* pristine Si(100) in the p(2×2) buckled-dimer reconstruction after an uptake of 13.5 H atoms nm⁻², recoil ejection of H from the surface, outermost H atom with 1 H-Si bond to the surface, recoil along the outward surface normal, 1.18 nm² cell, 0 K: r2SCAN molecular dynamics (remark: this method missed its lab check on differences between elements' cohesive energies) critical recoil energy 4.18 eV, ratio of threshold recoil energy to frozen-atom removal energy 1.09